First-principles data

## TiPtAg in I4mm
PBEsol results
enthalpy of formation: -0.5 eV atom⁻¹

## Ta2WMoC4 in Pmm2
WC results
N(E) within ~0.2 eV of EF: 0.540 states/eV per atom

## Ti2Au3 in C2/m
LDA results
remark: doubtful
mean atomic volume: 16 A^3/atom

## In6N3PAs2 in P31m
r2SCAN results
lowest Γ-point phonon frequency excluding acoustic modes (imaginary reported as negative): 54.57 cm^-1

## Cu2ZnSnSe3Te in Cm, -2.4% biaxial strain in the (001) plane
r2SCAN results
lowest Γ-point phonon frequency excluding acoustic modes (imaginary reported as negative): 55.38 cm^-1

## gadolinium vanadate in P4/nbm, uniaxial ε_[110] = -3%, ε⊥ = 0
PBEsol results
lowest Γ-point phonon frequency excluding acoustic modes (imaginary reported as negative): 105.8 cm^-1

## BaCaS2O8 in R-3
PBEsol results
lowest Γ-point phonon frequency excluding acoustic modes (imaginary reported as negative): 83.22 cm^-1
ε∞ (isotropic average): 2.799
zero-frequency electronic refractive index (directional average): 1.673
signed birefringence (nε − nω): -0.026

## EuGe2-type calcium disilicide in P-3m1
PBEsol results
elastic Debye temperature θD: 436.8 K

## Hf2SnGeO8 in Cmmm
PBEsol results
lowest Γ-point phonon frequency excluding acoustic modes (imaginary reported as negative): 81.86 cm^-1
ε∞ (isotropic average): 4.609
average lattice thermal conductivity at room temperature: 20.82 W/mK
average κL at room temperature (isotopically pure): 21.10 W/mK
zero-frequency electronic refractive index (directional average): 2.147

## TiVGe in I4/mmm, +0.5% uniaxial strain along [100]
MACE-MPA-0 (machine-learned potential) results
lowest Γ-point phonon frequency excluding acoustic modes (imaginary reported as negative): 127.2 cm^-1

## Sr2TiPbO6 in C2/m
PBEsol results
mean atomic volume: 13 A^3/atom

## Fe2SnSi3 in I4mm
PBEsol results
magnetic moment: 0.0 μ_B/atom

## Zr3Sc3Ru2Pt4 in I4/mmm
rev-vdW-DF2 results
N(E) within ~0.4 eV of EF: 0.657 states/eV per atom

## HfTiAu2 in P4mm, at 5 GPa
PBEsol results
remark: without LO-TO splitting
highest optical phonon frequency at Γ: 267 cm^-1

## LaYRhPd in Amm2, cell parameters taken from LaYRhNi
r2SCAN results
average distance from each atom to its closest neighbor: 2.796 Å
mean Pd-site bond distance (CN = 9): 2.953 Å

## Ti2ZnPb in P4/mmm
r2SCAN+rVV10 results
mean atomic volume: 18 A^3/atom

## sodium hexafluorozirconate in P-31m
PET-MAD-S 1.6 (machine-learned potential) results
elastic stiffness constant C44: 40.04 GPa
Poisson's ratio (Voigt–Reuss–Hill average): 0.287
longitudinal wave velocity of the polycrystalline aggregate: 4.870 km/s
polycrystalline shear wave velocity: 2.662 km/s
elastic Debye temperature θD: 368.8 K

## SnGeSi in P3m1, under biaxial strain of +1% in the (0001) plane
r2SCAN results
strain along the (0001) plane normal: -0.409 %

## CoCu3Al2 in Cmmm
SevenNet-0 (machine-learned potential) results
lowest Γ-point phonon frequency excluding acoustic modes (imaginary reported as negative): 105.4 cm^-1

## KRbTlI3 in C2/c
LDA results
harmonic mean of the directional hole effective masses: 0.753 m_e
excess enthalpy over a mechanical mixture of Immm K2TlI3 and Immm Rb2TlI3: 1.072 meV atom⁻¹

## LaPt2Cd2 in I4/mmm
r2SCAN+SOC results
N(E) within ~0.2 eV of EF: 0.471 states/eV per atom

## CaZn2 in Fd-3m
AM05 results
N(E) within ~0.2 eV of EF: 0.504 states/eV per atom

## NiPt5Cu4Ga2 in C2/m, at 8 GPa
r2SCAN results
length of lattice vector a: 7.798 Å
cell length b: 6.895 Å
unit-cell parameter c: 6.093 Å
density: 15.27 g cm⁻³
average distance from each atom to its closest neighbor: 2.566 Å
shortest Ni nearest-neighbour distance: 2.592 Å

## ZnCdSi2As4 in I-4
r2SCAN results
density: 4.880 g cm⁻³
average distance from each atom to its closest neighbor: 2.409 Å
length of lattice vector a: 5.753 Å
unit-cell parameter c: 10.97 Å
mean Zn-site bond distance (CN = 4): 2.482 Å